Simulation summary

Q: What does r2SCAN+U give for orthorhombic manganese tantalate (MnTa2O6) (Pbcn, orthorhombic) (at 600 kelvin)?
A: The κph is 3.0 W/mK, the isotopically pure lattice thermal conductivity is 3.0 W/mK, the lattice thermal conductivity including grain-boundary scattering (100 nm grains) is 2.5 W/mK, the thermal diffusivity of the lattice is 0.93 mm²/s, the CV is 3.22 MJ/(m³ K) and the heat-capacity-weighted relative anharmonic linewidth (% of phonon frequency) is 3.7.